Relaxed structures from a DFT study of an O vacancy holding one H in amorphous In-Sc oxide (In:Sc = 5:1)

They can include metastable forms and reference structures, such as a clean host or a free molecule. Learned potentials proposed many of the starting structures, and made any amorphous part.

A periodic cell (In50O90Sc10), relaxed in r2SCAN:
150
Lattice="12.5351 0 0 0 12.5351 0 0 0 12.5351" pbc="T T T"
Sc 11.188 10.626 0.034
In 5.413 11.97 0.102
In 9.029 1.328 0.18
O 9.445 11.794 0.219
O 6.944 0.875 0.274
O 8.441 3.509 0.392
O 5.708 4.54 0.388
Sc 7.521 5.477 0.445
Sc 10.443 7.45 0.355
In 0.981 4.542 0.487
O 1.494 1.112 0.565
O 1.998 9.082 0.647
In 4.156 9.235 0.573
In 1.706 11.477 0.702
In 5.835 2.528 0.768
O 4.252 1.134 0.866
O 2.942 3.568 0.935
O 7.262 7.425 0.893
In 3.953 5.557 1.048
O 9.577 5.678 1.208
O 10.026 9.322 1.392
O 12.307 11.295 1.53
O 11.815 4.017 1.628
In 8.257 10.504 1.551
O 1.896 5.873 1.823
O 4.265 7.563 1.816
O 4.895 10.817 1.838
O 11.835 7.375 2.032
O 9.471 1.693 2.204
In 1.37 7.879 2.224
In 2.684 1.678 2.269
Sc 8.578 3.495 2.483
O 7.377 5.133 2.562
O 6.599 2.671 2.741
O 2.248 11.939 2.769
In 10.95 5.714 3.006
In 7.778 7.19 2.981
O 7.95 11.96 3.08
Sc 10.793 8.863 3.243
O 7.888 9.237 3.188
O 4.195 5.168 3.303
Sc 9.868 0.227 3.489
O 0.437 9.299 3.526
In 0.276 11.471 3.519
In 12.016 3.046 3.649
O 1.646 2.917 3.655
In 4.148 11.608 3.732
O 9.691 7.186 3.781
O 11.851 0.944 3.925
O 3.935 1.325 3.929
O 9.994 3.958 3.861
In 2.127 5.112 3.867
O 10.633 10.887 3.865
In 4.494 7.43 3.964
In 7.104 1.209 4.093
In 6.016 4.47 4.091
O 2.319 7.319 4.099
O 0.047 5.171 4.274
O 6.414 6.623 4.495
O 5.089 9.493 4.526
In 7.083 10.466 4.576
O 5.959 12.255 4.933
O 9.025 1.067 5.073
O 7.376 3.132 5.212
In 0.819 8.264 5.302
In 2.885 2.358 5.426
O 11.178 8.576 5.431
O 0.246 11.451 5.619
O 3.574 11.365 5.784
O 11.715 3.023 5.868
In 9.489 3.705 5.989
O 2.245 4.378 5.969
In 10.7 10.533 5.987
O 8.527 10.916 6.023
In 12.143 1.034 6.106
O 5.233 4.537 6.151
O 4.375 7.211 6.187
O 10.601 5.437 6.443
Sc 0.035 4.936 6.505
In 4.282 9.335 6.536
In 6.391 6.526 6.684
In 9.922 7.364 6.704
O 2.068 9.264 6.703
O 1.613 1.192 6.79
O 0.535 6.883 6.781
O 7.887 8.01 6.767
In 5.09 12.451 6.927
O 4.302 1.9 6.951
In 1.848 11.426 6.968
In 8.665 0.446 7.078
O 10.764 12.371 7.061
In 6.485 3.209 7.197
O 7.84 5.006 7.211
In 3.636 5.351 7.303
O 5.97 10.614 7.491
O 9.247 2.426 7.669
O 6.698 1.118 7.779
In 8.032 9.857 7.81
O 10.228 9.395 7.871
In 1.32 8.158 8.333
In 2.864 1.671 8.518
O 3.432 11.961 8.489
O 0.156 4.586 8.582
O 4.371 8.935 8.566
O 0.616 10.912 8.61
O 5.332 5.993 8.667
O 8.765 11.693 8.737
O 2.542 6.47 8.756
O 9.708 6.78 8.842
O 3.288 3.718 8.913
In 11.191 11.62 9.007
O 6.798 3.511 9.322
In 8.185 5.31 9.268
O 11.687 1.058 9.486
In 10.03 2.273 9.63
O 12.271 7.652 9.596
Sc 5.448 10.244 9.566
In 11.341 5.684 9.66
O 7.327 9.49 9.786
In 1.81 4.806 9.92
In 4.098 7.394 9.909
In 10.395 8.602 9.883
In 6.556 1.479 9.988
O 2.219 8.999 10.129
O 9.787 4.246 10.205
In 2.106 11.218 10.153
O 2.152 0.948 10.32
In 5.372 4.599 10.482
O 6.008 12.042 10.476
O 8.532 1.127 10.597
O 10.338 10.594 10.582
In 8.276 11.375 10.804
O 7.134 6.01 10.961
O 4.994 2.516 11.079
O 1.153 3.277 11.304
O 3.949 5.827 11.339
O 5.105 8.74 11.263
In 0.155 1.277 11.354
O 9.16 8.019 11.437
In 0.986 8.022 11.47
O 0.391 11.591 11.471
O 1.36 6.026 11.563
Sc 7.19 8.255 11.587
O 11.269 5.842 11.761
In 3.03 2.136 11.854
O 10.845 2.226 11.888
O 3.442 11.132 11.941
O 11.743 8.767 12.018
O 7.085 10.327 12.386
Sc 10.405 4.199 12.456

A periodic cell (HIn50O89Sc10, charge +1), relaxed in r2SCAN:
150
Lattice="12.5351 0 0 0 12.5351 0 0 0 12.5351" pbc="T T T"
Sc 11.171 10.672 0.042
In 5.447 11.935 0.093
In 8.945 1.322 0.22
O 9.402 11.792 0.24
O 6.831 0.959 0.328
O 5.764 4.582 0.324
O 8.444 3.514 0.443
In 0.607 4.968 0.369
Sc 10.468 7.487 0.365
O 1.63 1.122 0.53
Sc 7.55 5.51 0.462
O 2.007 9.149 0.649
In 4.173 9.222 0.569
In 1.726 11.458 0.694
In 5.641 2.565 0.853
O 7.213 7.45 0.905
H 4.323 0.834 0.957
In 3.978 5.489 1.046
O 3.559 3.218 1.093
O 9.572 5.755 1.146
O 10.054 9.313 1.409
O 12.312 11.352 1.52
O 11.724 4.037 1.649
In 8.251 10.468 1.565
O 1.943 5.702 1.765
O 4.112 7.542 1.811
O 4.886 10.792 1.832
O 11.945 7.3 1.963
O 9.42 1.672 2.232
In 1.489 7.821 2.185
In 2.674 1.62 2.308
Sc 8.534 3.461 2.538
O 7.389 5.137 2.564
O 6.539 2.673 2.769
O 2.26 11.931 2.763
In 10.945 5.702 2.996
In 7.796 7.187 2.987
O 7.937 11.938 3.081
Sc 10.882 8.856 3.234
O 7.83 9.223 3.182
O 4.211 5.172 3.31
Sc 9.857 0.202 3.497
O 0.491 9.269 3.481
In 0.279 11.456 3.512
O 1.643 2.88 3.65
In 11.999 3.048 3.654
O 9.736 7.214 3.724
In 4.155 11.551 3.75
O 11.839 0.944 3.915
O 3.962 1.278 3.91
O 9.973 3.97 3.878
In 2.131 5.059 3.865
O 10.644 10.859 3.857
In 4.495 7.402 3.971
In 7.087 1.191 4.093
In 6.026 4.473 4.115
O 2.315 7.254 4.078
O 0.051 5.145 4.271
O 6.428 6.625 4.502
O 5.063 9.482 4.52
In 7.085 10.458 4.586
O 5.958 12.236 4.949
O 9.005 1.039 5.072
O 7.405 3.136 5.204
In 0.841 8.244 5.28
In 2.902 2.329 5.408
O 11.212 8.57 5.428
O 0.242 11.444 5.602
O 3.577 11.36 5.804
O 11.706 3.025 5.883
In 9.504 3.728 6.007
O 2.264 4.347 5.964
In 10.709 10.526 5.991
O 8.534 10.9 6.024
In 12.137 1.032 6.088
O 5.269 4.53 6.172
O 4.376 7.193 6.184
Sc 0.064 4.922 6.53
O 10.633 5.447 6.483
In 4.281 9.321 6.54
In 6.401 6.524 6.694
In 9.954 7.377 6.735
O 2.068 9.271 6.69
O 1.609 1.193 6.757
O 0.58 6.863 6.766
O 7.905 7.995 6.784
O 4.304 1.907 6.935
In 5.085 12.459 6.941
In 1.84 11.435 6.958
In 8.656 0.443 7.073
O 10.759 12.379 7.051
In 6.535 3.206 7.213
O 7.863 5.002 7.232
In 3.653 5.318 7.303
O 5.964 10.62 7.507
O 9.21 2.436 7.678
O 6.691 1.12 7.798
In 8.029 9.855 7.81
O 10.224 9.386 7.863
In 1.347 8.144 8.313
In 2.835 1.712 8.481
O 3.423 12.029 8.502
O 0.237 4.622 8.636
O 4.436 8.881 8.557
O 0.602 11.028 8.603
O 5.378 5.958 8.674
O 2.596 6.498 8.741
O 8.771 11.701 8.735
O 3.285 3.725 8.931
O 9.738 6.785 8.873
In 11.178 11.68 9.012
In 8.197 5.344 9.279
O 6.822 3.486 9.367
O 11.649 1.117 9.521
In 9.969 2.289 9.644
O 12.279 7.693 9.579
Sc 5.446 10.224 9.565
In 11.379 5.702 9.665
O 7.336 9.487 9.795
In 4.171 7.335 9.897
In 10.403 8.635 9.884
In 6.528 1.46 10.008
In 1.903 4.905 9.994
O 2.238 9.133 10.035
In 2.102 11.321 10.131
O 9.796 4.273 10.244
O 2.064 1.072 10.3
In 5.432 4.561 10.525
O 6.035 12.017 10.484
O 8.504 1.127 10.64
O 10.338 10.629 10.584
In 8.275 11.367 10.794
O 7.147 6.05 10.96
O 4.954 2.446 11.136
O 3.885 5.68 11.284
O 5.099 8.685 11.27
In 0.128 1.312 11.387
O 9.183 8.002 11.443
In 1.009 8.254 11.41
O 1.21 3.468 11.493
O 1.452 6.289 11.539
O 0.396 11.638 11.484
Sc 7.203 8.242 11.585
In 2.962 2.268 11.803
O 11.397 5.761 11.807
O 10.826 2.209 11.947
O 3.462 11.175 11.917
O 11.723 8.821 11.995
O 7.07 10.325 12.395
Sc 10.325 4.148 12.457

A periodic cell (HIn50O89Sc10, charge +1), relaxed in HSE06:
150
Lattice="12.5351 0 0 0 12.5351 0 0 0 12.5351" pbc="T T T"
Sc 11.179 10.677 0.029
In 5.438 11.933 0.097
In 8.935 1.321 0.233
O 9.406 11.796 0.228
O 5.782 4.57 0.346
O 6.819 0.957 0.36
In 0.635 4.978 0.352
Sc 10.479 7.499 0.356
O 1.634 1.127 0.528
O 8.473 3.513 0.484
Sc 7.574 5.501 0.483
In 4.172 9.206 0.578
O 2.021 9.112 0.652
In 1.73 11.466 0.689
H 4.305 0.83 0.909
In 5.636 2.559 0.87
O 7.243 7.437 0.901
O 3.571 3.203 1.094
In 4.005 5.492 1.062
O 9.59 5.77 1.116
O 10.066 9.321 1.407
O 12.326 11.319 1.516
O 11.754 4.055 1.64
In 8.268 10.466 1.562
O 1.964 5.713 1.751
O 4.174 7.53 1.819
O 4.848 10.795 1.823
O 11.949 7.304 1.956
In 1.474 7.82 2.191
In 2.655 1.626 2.301
O 9.379 1.65 2.255
Sc 8.523 3.442 2.572
O 7.416 5.136 2.579
O 6.519 2.67 2.798
O 2.24 11.919 2.758
In 10.951 5.703 2.973
In 7.794 7.194 2.986
O 7.939 11.924 3.079
Sc 10.891 8.855 3.232
O 7.779 9.226 3.158
O 4.218 5.169 3.326
Sc 9.845 0.192 3.511
O 0.481 9.257 3.495
In 0.269 11.447 3.506
O 1.636 2.886 3.639
In 12.007 3.057 3.651
O 9.743 7.222 3.672
In 4.127 11.551 3.751
O 11.819 0.952 3.91
O 3.912 1.256 3.9
O 9.998 3.969 3.858
In 2.136 5.067 3.859
O 10.638 10.855 3.861
In 4.5 7.405 3.981
In 7.087 1.177 4.085
In 6.04 4.486 4.128
O 2.317 7.263 4.066
O 0.058 5.146 4.258
O 6.432 6.626 4.503
O 5.059 9.478 4.544
In 7.071 10.464 4.571
O 5.941 12.239 4.931
O 8.966 1.001 5.079
O 7.462 3.172 5.188
In 0.842 8.247 5.287
In 2.873 2.315 5.399
O 11.201 8.567 5.438
O 0.23 11.443 5.59
O 3.564 11.342 5.804
O 11.7 3.023 5.88
O 2.286 4.348 5.943
In 9.533 3.744 5.999
In 10.689 10.517 5.99
O 8.509 10.874 6.024
In 12.118 1.024 6.071
O 5.315 4.512 6.195
O 4.394 7.185 6.192
Sc 0.064 4.934 6.518
O 10.637 5.466 6.465
In 4.273 9.313 6.557
O 1.572 1.193 6.738
In 6.408 6.519 6.702
O 2.056 9.266 6.707
O 0.602 6.859 6.752
In 9.95 7.383 6.766
O 7.904 7.98 6.823
O 4.248 1.868 6.916
In 1.823 11.432 6.949
In 5.063 12.459 6.928
O 10.743 12.374 7.037
In 8.641 0.439 7.076
In 6.628 3.225 7.222
O 7.886 5.025 7.263
In 3.679 5.279 7.307
O 5.942 10.637 7.527
O 9.187 2.442 7.665
O 6.672 1.138 7.783
In 8.013 9.856 7.816
O 10.198 9.382 7.864
In 1.371 8.103 8.316
In 2.799 1.698 8.461
O 3.387 12.037 8.494
O 0.232 4.651 8.627
O 4.443 8.874 8.573
O 0.585 11.11 8.596
O 5.396 5.94 8.681
O 2.634 6.484 8.738
O 8.755 11.71 8.733
O 3.241 3.708 8.889
O 9.759 6.779 8.89
In 11.168 11.714 9.009
In 8.218 5.356 9.301
O 6.836 3.483 9.381
O 11.603 1.14 9.54
In 9.926 2.296 9.647
O 12.28 7.698 9.565
Sc 5.444 10.225 9.574
In 11.393 5.708 9.683
O 7.329 9.502 9.801
In 4.216 7.307 9.889
In 10.419 8.646 9.88
In 6.51 1.458 9.998
In 1.907 4.895 9.972
O 2.19 9.163 10.013
In 2.077 11.335 10.124
O 9.807 4.269 10.249
O 2.051 1.091 10.296
O 6.028 12.02 10.497
In 5.472 4.56 10.559
O 10.343 10.641 10.567
O 8.477 1.136 10.652
In 8.276 11.37 10.795
O 7.17 6.037 10.975
O 4.955 2.456 11.129
O 3.922 5.68 11.29
O 5.104 8.676 11.282
In 0.12 1.327 11.384
O 9.196 8.028 11.435
In 1.02 8.249 11.401
O 1.234 3.477 11.493
O 1.46 6.285 11.5
O 0.388 11.668 11.492
Sc 7.217 8.253 11.6
In 2.968 2.261 11.801
O 11.418 5.752 11.809
O 3.438 11.171 11.912
O 10.825 2.204 11.975
O 11.74 8.829 11.987
O 7.082 10.33 12.402
Sc 10.345 4.146 12.474

A periodic cell (In50O90Sc10), relaxed in HSE06:
150
Lattice="12.5351 0 0 0 12.5351 0 0 0 12.5351" pbc="T T T"
Sc 11.196 10.63 0.02
In 5.4 11.974 0.107
In 9.018 1.325 0.193
O 9.451 11.798 0.209
O 6.93 0.878 0.301
Sc 10.463 7.459 0.341
O 8.474 3.509 0.438
O 5.733 4.524 0.418
In 1.005 4.569 0.47
Sc 7.548 5.47 0.47
O 1.495 1.127 0.56
O 2.011 9.04 0.641
In 4.149 9.224 0.582
In 1.704 11.501 0.695
In 5.822 2.521 0.792
O 4.241 1.144 0.851
O 2.949 3.577 0.917
O 7.276 7.411 0.891
In 3.981 5.561 1.063
O 9.598 5.705 1.176
O 10.043 9.327 1.394
In 8.277 10.5 1.55
O 12.32 11.268 1.525
O 11.844 4.032 1.612
O 1.922 5.874 1.82
O 4.293 7.561 1.832
O 4.856 10.826 1.828
O 11.854 7.372 2.019
O 9.436 1.666 2.226
In 1.379 7.87 2.226
In 2.674 1.692 2.251
Sc 8.566 3.465 2.517
O 7.412 5.13 2.581
O 6.579 2.663 2.771
O 2.228 11.925 2.762
In 10.954 5.716 2.982
In 7.779 7.197 2.979
O 7.954 11.946 3.08
Sc 10.825 8.858 3.234
O 7.813 9.24 3.155
O 4.208 5.162 3.319
Sc 9.86 0.211 3.502
O 0.442 9.283 3.534
In 0.269 11.458 3.512
O 1.641 2.922 3.64
In 12.025 3.052 3.638
O 9.703 7.204 3.722
In 4.117 11.616 3.732
O 10.021 3.956 3.837
O 11.836 0.948 3.917
O 3.882 1.305 3.915
In 2.136 5.115 3.865
O 10.631 10.877 3.868
In 4.501 7.433 3.978
In 7.109 1.195 4.092
In 6.035 4.486 4.106
O 2.324 7.32 4.096
O 0.052 5.168 4.259
O 6.421 6.625 4.498
O 5.087 9.483 4.558
In 7.066 10.471 4.561
O 5.94 12.26 4.913
O 8.996 1.029 5.08
O 7.436 3.164 5.199
In 0.825 8.265 5.307
In 2.855 2.339 5.416
O 11.174 8.571 5.441
O 0.235 11.443 5.605
O 3.56 11.346 5.782
O 11.707 3.018 5.86
O 2.267 4.372 5.949
In 9.522 3.715 5.979
In 10.68 10.521 5.986
O 8.502 10.892 6.02
In 12.122 1.023 6.083
O 5.279 4.514 6.178
O 4.391 7.197 6.2
O 10.6 5.458 6.42
Sc 0.029 4.945 6.484
In 4.276 9.325 6.555
In 6.393 6.523 6.696
In 9.917 7.374 6.736
O 2.059 9.256 6.724
O 1.573 1.187 6.767
O 0.559 6.872 6.762
O 7.883 7.996 6.804
O 4.244 1.855 6.932
In 5.069 12.451 6.913
In 1.83 11.418 6.959
O 10.752 12.363 7.049
In 8.652 0.443 7.083
In 6.582 3.231 7.207
O 7.857 5.032 7.245
In 3.661 5.302 7.315
O 5.949 10.635 7.512
O 9.225 2.433 7.658
O 6.679 1.138 7.764
In 8.014 9.861 7.814
O 10.199 9.385 7.868
In 1.344 8.103 8.331
In 2.823 1.65 8.493
O 3.392 11.958 8.482
O 0.133 4.614 8.566
O 4.404 8.913 8.578
O 0.6 10.99 8.609
O 5.336 5.966 8.686
O 8.751 11.701 8.734
O 2.573 6.447 8.759
O 3.223 3.692 8.874
O 9.723 6.777 8.858
In 11.187 11.657 9.007
O 6.815 3.507 9.338
In 8.203 5.32 9.29
O 11.642 1.085 9.507
In 9.984 2.278 9.638
O 12.272 7.657 9.579
Sc 5.449 10.244 9.578
In 11.342 5.694 9.676
O 7.325 9.509 9.793
In 1.782 4.787 9.888
In 4.127 7.374 9.91
In 10.407 8.615 9.879
In 6.532 1.48 9.982
O 2.194 9.014 10.102
In 2.083 11.231 10.148
O 9.796 4.244 10.209
O 2.143 0.97 10.316
In 5.417 4.609 10.521
O 5.993 12.048 10.493
O 8.501 1.133 10.608
O 10.344 10.607 10.563
In 8.279 11.378 10.803
O 7.163 5.992 10.979
O 4.99 2.535 11.074
O 1.145 3.289 11.305
O 5.111 8.746 11.277
In 0.143 1.3 11.354
O 4.015 5.852 11.372
O 9.173 8.039 11.432
O 1.392 6.028 11.527
In 0.997 8.022 11.455
O 0.383 11.624 11.477
Sc 7.204 8.271 11.607
In 3.026 2.149 11.841
O 11.295 5.836 11.76
O 10.831 2.221 11.911
O 3.413 11.136 11.942
O 11.76 8.776 12.001
O 7.106 10.332 12.392
Sc 10.424 4.198 12.469

A periodic cell (HIn50O89Sc10, charge -1), relaxed in r2SCAN:
150
Lattice="12.5351 0 0 0 12.5351 0 0 0 12.5351" pbc="T T T"
Sc 11.22 10.654 0.05
O 6.735 0.933 0.065
In 8.956 1.31 0.179
O 9.437 11.785 0.239
O 8.488 3.486 0.383
O 5.672 4.383 0.372
In 0.863 4.697 0.43
Sc 10.468 7.433 0.404
Sc 7.473 5.37 0.499
In 4.108 9.118 0.455
O 1.673 1.179 0.581
O 1.991 9.123 0.626
In 1.789 11.58 0.714
O 2.827 3.721 0.839
O 7.235 7.353 0.907
In 5.484 2.352 0.981
In 3.945 5.574 1.03
O 9.566 5.672 1.217
O 10.048 9.321 1.415
O 12.396 11.334 1.517
O 11.798 4.018 1.648
In 8.276 10.464 1.577
O 4.864 10.66 1.63
O 1.84 5.931 1.814
O 4.222 7.56 1.807
O 9.562 1.665 2.141
O 11.845 7.379 2.074
In 1.388 7.925 2.228
In 2.987 1.925 2.315
Sc 8.593 3.433 2.482
O 6.779 2.527 2.641
O 7.311 5.039 2.581
O 2.357 12.035 2.831
In 10.914 5.702 3.028
In 7.745 7.121 3
O 7.949 11.94 3.098
O 7.755 9.202 3.166
O 4.153 5.252 3.265
Sc 10.833 8.868 3.255
H 5.326 0.084 3.411
Sc 9.864 0.252 3.494
O 0.491 9.349 3.527
In 0.32 11.535 3.507
In 12.041 3.035 3.636
In 4.179 11.282 3.609
O 1.678 2.897 3.67
In 2.098 5.135 3.833
O 9.672 7.207 3.763
O 10.684 10.904 3.835
O 11.87 0.948 3.931
O 9.993 3.929 3.869
O 4.392 2.436 4.041
In 4.509 7.376 3.96
In 6.958 1.185 4.149
In 5.829 4.24 4.079
O 2.33 7.341 4.11
O 0.034 5.177 4.268
O 6.389 6.543 4.491
O 5.106 9.497 4.49
In 7.161 10.511 4.606
O 9.067 1.157 5.033
O 7.282 3.09 5.264
In 0.849 8.278 5.304
O 11.212 8.566 5.396
In 2.974 2.564 5.525
O 0.312 11.477 5.607
O 6.614 12.352 5.608
O 3.715 11.425 5.764
O 11.736 3.037 5.869
In 9.445 3.618 5.966
O 2.202 4.515 5.986
In 10.803 10.532 5.965
O 8.688 10.735 5.991
In 12.168 1.056 6.112
O 5.206 4.547 6.224
O 4.414 7.242 6.193
O 10.549 5.404 6.394
Sc 12.527 4.967 6.487
In 4.32 9.339 6.543
In 6.426 6.441 6.644
O 1.668 1.251 6.745
In 9.977 7.348 6.706
O 2.103 9.305 6.679
O 0.463 6.949 6.816
O 7.927 7.923 6.769
In 1.929 11.476 6.924
In 8.536 0.376 6.968
O 4.349 1.919 7.037
O 10.752 12.383 6.999
In 5.142 12.445 7.098
In 6.439 3.16 7.284
O 7.822 4.921 7.267
In 3.636 5.423 7.324
O 6.015 10.496 7.514
O 9.193 2.351 7.646
In 8.103 9.776 7.779
O 10.315 9.349 7.878
O 6.675 1.13 8.024
In 1.302 8.242 8.341
In 2.869 1.71 8.531
O 3.42 12.008 8.481
O 0.082 4.614 8.556
O 4.291 8.951 8.58
O 0.63 10.948 8.557
O 5.339 5.989 8.706
O 8.793 11.645 8.67
O 2.512 6.531 8.751
O 3.207 3.776 8.889
O 9.702 6.76 8.864
In 11.171 11.622 8.937
In 8.164 5.288 9.301
O 11.642 1.053 9.46
O 6.801 3.506 9.458
Sc 5.555 10.122 9.538
In 9.968 2.245 9.595
O 12.272 7.649 9.628
In 11.309 5.683 9.711
O 7.439 9.376 9.771
In 1.723 4.849 9.855
In 4.117 7.37 9.884
In 10.394 8.598 9.894
O 2.184 9.079 10.137
In 2.091 11.273 10.134
In 6.521 1.461 10.163
O 9.79 4.225 10.23
O 2.053 1.001 10.28
O 6.057 11.916 10.403
O 8.543 1.054 10.615
In 5.371 4.567 10.579
O 10.387 10.601 10.576
In 8.335 11.326 10.75
O 4.791 2.446 10.99
O 7.156 6.002 11.013
O 5.16 8.732 11.216
In 0.104 1.278 11.334
O 1.017 3.345 11.269
O 4.054 5.92 11.398
O 1.474 6.098 11.515
O 9.215 7.96 11.467
In 0.979 8.067 11.46
O 0.403 11.639 11.497
Sc 7.24 8.144 11.598
In 2.878 2.299 11.783
O 11.389 5.779 11.837
O 10.82 2.186 11.894
O 3.447 11.244 11.887
O 11.748 8.78 12.066
O 7.175 10.279 12.354
Sc 10.403 4.138 12.476
In 5.517 11.759 12.496

A periodic cell (HIn50O89Sc10, charge -1), relaxed in HSE06:
150
Lattice="12.5351 0 0 0 12.5351 0 0 0 12.5351" pbc="T T T"
Sc 11.232 10.661 0.042
O 6.73 0.909 0.088
In 8.962 1.303 0.181
O 9.443 11.784 0.224
O 8.505 3.479 0.407
O 5.706 4.398 0.383
In 0.874 4.731 0.418
Sc 10.48 7.442 0.389
Sc 7.511 5.38 0.518
In 4.11 9.1 0.475
O 1.774 1.211 0.638
O 2.01 9.039 0.611
In 1.797 11.631 0.737
O 2.84 3.778 0.789
O 7.277 7.355 0.908
In 5.537 2.364 0.976
In 3.971 5.593 1.038
O 9.584 5.676 1.184
O 10.063 9.326 1.41
O 12.397 11.331 1.509
O 11.82 4.025 1.639
In 8.294 10.459 1.574
O 4.881 10.646 1.611
O 1.848 5.945 1.817
O 4.3 7.546 1.817
O 9.543 1.642 2.146
O 11.825 7.361 2.059
In 1.348 7.922 2.225
In 3.06 2.102 2.279
Sc 8.593 3.411 2.495
O 7.338 5.037 2.593
O 6.788 2.518 2.666
O 2.32 11.793 2.842
In 10.911 5.686 3.007
In 7.736 7.126 3.005
O 7.949 11.931 3.091
O 7.776 9.204 3.17
O 4.149 5.256 3.279
Sc 10.805 8.847 3.262
H 5.277 0.073 3.421
Sc 9.863 0.24 3.496
O 0.422 9.296 3.535
In 0.3 11.481 3.505
In 12.06 3.03 3.626
In 4.168 11.247 3.609
O 1.693 2.925 3.652
O 9.667 7.184 3.731
In 2.093 5.166 3.842
O 10.663 10.89 3.845
O 11.868 0.941 3.92
O 10.011 3.912 3.856
In 4.506 7.376 3.97
O 4.399 2.488 4.056
In 5.834 4.25 4.093
O 2.325 7.369 4.099
In 6.977 1.187 4.165
O 0.03 5.171 4.261
O 6.384 6.541 4.492
O 5.113 9.493 4.505
In 7.159 10.519 4.589
O 9.048 1.127 5.031
O 7.306 3.108 5.27
In 0.833 8.279 5.312
O 11.183 8.553 5.42
In 2.97 2.571 5.516
O 0.294 11.452 5.602
O 6.588 12.348 5.593
O 3.701 11.383 5.786
O 11.736 3.024 5.859
In 9.464 3.622 5.958
O 2.216 4.52 5.978
In 10.773 10.519 5.969
O 8.659 10.729 5.999
In 12.159 1.036 6.082
O 5.23 4.543 6.247
O 4.421 7.24 6.202
O 10.544 5.408 6.392
Sc 12.518 4.962 6.475
In 6.424 6.439 6.646
In 4.31 9.334 6.561
O 1.648 1.249 6.704
In 9.956 7.342 6.734
O 2.076 9.292 6.703
O 0.489 6.927 6.796
O 7.916 7.914 6.799
In 1.909 11.465 6.922
In 8.523 0.372 6.967
O 4.315 1.896 7.021
O 10.741 12.379 6.982
In 5.119 12.445 7.084
In 6.48 3.174 7.293
O 7.821 4.94 7.292
In 3.651 5.389 7.337
O 5.992 10.51 7.537
O 9.167 2.355 7.628
In 8.083 9.78 7.786
O 10.279 9.342 7.881
O 6.653 1.141 8.011
In 1.328 8.175 8.338
In 2.827 1.69 8.494
O 3.394 12.021 8.479
O 0.069 4.636 8.552
O 4.307 8.927 8.596
O 0.615 11.076 8.564
O 5.349 5.962 8.716
O 8.781 11.657 8.669
O 2.548 6.507 8.763
O 3.15 3.744 8.857
O 9.709 6.756 8.876
In 11.157 11.666 8.931
In 8.169 5.299 9.312
O 11.59 1.094 9.459
O 6.807 3.502 9.471
Sc 5.546 10.123 9.548
In 9.914 2.257 9.585
O 12.269 7.646 9.609
In 11.306 5.688 9.719
In 1.708 4.831 9.84
O 7.429 9.394 9.776
In 4.167 7.339 9.881
In 10.412 8.612 9.887
In 6.5 1.453 10.148
O 2.127 9.121 10.097
In 2.066 11.3 10.142
O 9.787 4.223 10.227
O 2.044 1.035 10.274
O 6.048 11.916 10.416
O 8.517 1.064 10.623
In 5.419 4.57 10.63
O 10.401 10.617 10.557
In 8.344 11.327 10.749
O 4.808 2.461 11.015
O 7.181 6.004 11.023
O 5.162 8.732 11.232
In 0.09 1.314 11.299
O 1.012 3.348 11.282
O 4.089 5.926 11.409
In 0.993 8.069 11.439
O 1.477 6.098 11.478
O 9.229 7.984 11.453
O 0.403 11.71 11.52
Sc 7.259 8.162 11.609
In 2.884 2.312 11.767
O 11.4 5.77 11.829
O 10.817 2.185 11.912
O 3.422 11.257 11.896
O 11.766 8.788 12.053
O 7.199 10.28 12.353
Sc 10.414 4.135 12.478
In 5.519 11.74 12.494
